{"compound": "orthorhombic Ba2FeInO5", "space_group": "Cmc21, #36", "method": "r2SCAN+U", "Ba-projected mean phonon frequency [cm^-1]": 105, "Fe-projected mean phonon frequency [cm^-1]": 260, "In-projected mean phonon frequency [cm^-1]": 157, "O-projected mean phonon frequency [cm^-1]": 359}
{"compound": "AsS2", "space_group": "P21", "method": "r2SCAN+rVV10", "As-projected mean phonon frequency [cm^-1]": 162, "S-projected mean phonon frequency [cm^-1]": 241}
{"compound": "orthorhombic Sc5Ge4", "space_group": "Pnma, #62", "method": "r2SCAN meta-GGA", "Sc-projected mean phonon frequency [cm^-1]": 195, "Ge-projected mean phonon frequency [cm^-1]": 154}
{"compound": "monoclinic MnSnSe4", "space_group": "P2/m, #10", "method": "r2SCAN+rVV10", "Mn-projected mean phonon frequency [cm^-1]": 207, "Sn-projected mean phonon frequency [cm^-1]": 130, "Se-projected mean phonon frequency [cm^-1]": 140}